r2SCAN+rVV10 predicts that K6Br5 (C2/m) has a nearest neighbours (K–Br) of 3.28 Å.

r2SCAN+rVV10 predicts that La3AlO (Cmcm) has a nearest neighbours (La–O) of 2.58 Å and a nearest neighbours (La–Al) of 3.22 Å.

r2SCAN gives Fe2PdO (Cm) a nearest neighbours (Fe–O) of 1.90 Å and a nearest neighbours (Fe–Pd) of 2.53 Å.

r2SCAN predicts that CrMnRuSi (I-4m2) has a nearest neighbours (Cr–Si) of 2.63 Å and a nearest neighbours (Mn–Ru) of 2.63 Å.

r2SCAN predicts that La4SnSb (C2/c) has a nearest neighbours (La–La) of 3.13 Å, a nearest neighbours (Sn–Sn) of 3.27 Å, a nearest neighbours (La–Sn) of 3.32 Å and a nearest neighbours (La–Sb) of 3.35 Å.

r2SCAN gives LaSn (Cmcm) a nearest neighbours (Sn–Sn) of 2.99 Å and a nearest neighbours (La–Sn) of 3.32 Å.

r2SCAN+rVV10 predicts that Ba4RhPt (C2/c) has a nearest neighbours (Ba–Rh) of 2.80 Å and a nearest neighbours (Ba–Pt) of 3.05 Å.

r2SCAN+rVV10 predicts that Ba2IrGe (Cm) has a nearest neighbours (Ir–Ge) of 2.51 Å and a nearest neighbours (Ba–Ir) of 3.30 Å.

r2SCAN+U gives AcCoPuO6 (C2) a nearest neighbours (Pu–O) of 2.00 Å, a nearest neighbours (Co–O) of 2.09 Å and a nearest neighbours (Ac–O) of 2.52 Å.

r2SCAN predicts that Li6AgU2N6 (P-31c) has a nearest neighbours (Li–N) of 1.99 Å, a nearest neighbours (U–N) of 2.23 Å and a nearest neighbours (Ag–N) of 2.56 Å.

r2SCAN+U gives VWO4 (Cmcm) a nearest neighbours (W–O) of 1.87 Å and a nearest neighbours (V–O) of 1.98 Å.

r2SCAN+rVV10 predicts that Ba4RhP (C2/m) has a nearest neighbours (Ba–Rh) of 3.03 Å and a nearest neighbours (Ba–P) of 3.13 Å.

r2SCAN+U predicts that AcNiIrO6 (P312) has a nearest neighbours (Ir–O) of 1.92 Å, a nearest neighbours (Ni–O) of 1.96 Å and a nearest neighbours (Ac–O) of 2.51 Å.

r2SCAN+U+rVV10 predicts that C10H16Eu2Mo4N2O22 (P1) has a nearest neighbours (H–O) of 0.97 Å, a nearest neighbours (H–C) of 1.09 Å, a nearest neighbours (C–O) of 1.23 Å, a nearest neighbours (N–C) of 1.48 Å, a nearest neighbours (Mo–O) of 1.70 Å and a nearest neighbours (Eu–O) of 2.29 Å.

r2SCAN gives Ba3NpRe2N8 (P-3m1) a nearest neighbours (Re–N) of 1.75 Å, a nearest neighbours (Np–N) of 2.31 Å and a nearest neighbours (Ba–N) of 2.58 Å.

r2SCAN predicts that Li2ZnNpF8 (Cmmm) has a nearest neighbours (Li–F) of 1.92 Å, a nearest neighbours (Zn–F) of 1.93 Å and a nearest neighbours (Np–F) of 2.11 Å.

r2SCAN predicts that black sodalite (Na4Al3Si3O12) has a nearest neighbours (Si–O) of 1.63 Å, a nearest neighbours (Al–O) of 1.75 Å and a nearest neighbours (Na–O) of 2.33 Å.

r2SCAN+rVV10 gives Rb3Ag2CuCl8 (C2/m) a nearest neighbours (Cu–Cl) of 2.22 Å, a nearest neighbours (Ag–Cl) of 2.35 Å and a nearest neighbours (Rb–Cl) of 3.13 Å.

r2SCAN+rVV10 gives Ba3PdBi (P2_1/m) a nearest neighbours (Ba–Pd) of 3.11 Å and a nearest neighbours (Ba–Bi) of 3.59 Å.

r2SCAN predicts that BiGeTeO6 (P-31c) has a nearest neighbours (Ge–O) of 1.91 Å, a nearest neighbours (Te–O) of 2.05 Å and a nearest neighbours (Bi–O) of 2.40 Å.

r2SCAN gives Na4Pu3TiS8 (C2/m) a nearest neighbours (Ti–S) of 2.59 Å, a nearest neighbours (Pu–S) of 2.77 Å and a nearest neighbours (Na–S) of 2.88 Å.

r2SCAN+U gives SrCrO3 (I4/mcm) a nearest neighbours (Cr–O) of 1.87 Å and a nearest neighbours (Sr–O) of 2.69 Å.

r2SCAN gives CeGeOS2 (P2_1/m) a nearest neighbours (Ce–O) of 2.29 Å and a nearest neighbours (Ge–S) of 2.38 Å.

r2SCAN+rVV10 predicts that Ba2PtAl (R3m) has a nearest neighbours (Pt–Al) of 2.55 Å, a nearest neighbours (Ba–Al) of 3.41 Å and a nearest neighbours (Ba–Pt) of 3.41 Å.

r2SCAN predicts that Th2CH (P3m1) has a nearest neighbours (Th–H) of 2.38 Å and a nearest neighbours (Th–C) of 2.62 Å.

r2SCAN+rVV10 gives Ca5Bi2As (Pnma) a nearest neighbours (Ca–As) of 2.93 Å and a nearest neighbours (Ca–Bi) of 3.24 Å.

r2SCAN+U+rVV10 predicts that Cs2CrSnCl6 (I4/mmm) has a nearest neighbours (Cr–Cl) of 2.42 Å, a nearest neighbours (Sn–Cl) of 2.75 Å and a nearest neighbours (Cs–Cl) of 3.68 Å.

r2SCAN gives CsRbBiF6 (P-31c) a nearest neighbours (Bi–F) of 2.14 Å, a nearest neighbours (Rb–F) of 2.83 Å and a nearest neighbours (Cs–F) of 3.01 Å.

r2SCAN gives CrFeRuGa (Imm2) a nearest neighbours (Fe–Ru) of 2.62 Å.

r2SCAN gives CrNi4 (Immm) a nearest neighbours (Ni–Ni) of 2.43 Å and a nearest neighbours (Cr–Cr) of 2.48 Å.

r2SCAN predicts that Ba3Sr2Pt (Immm) has a nearest neighbours (Ba–Pt) of 3.12 Å and a nearest neighbours (Sr–Sr) of 4.39 Å.

r2SCAN+rVV10 gives Ba6IrSe2Br3 (C2/m) a nearest neighbours (Ba–Ir) of 2.99 Å, a nearest neighbours (Ba–Se) of 3.26 Å and a nearest neighbours (Ba–Br) of 3.37 Å.